[DFT-r2SCAN] aluminum tetraoxycarbide [#36]: elastic constant (C44) = 90.9 GPa, elastic constant (C55) = 78.8 GPa, elastic constant (C66) = 65.7 GPa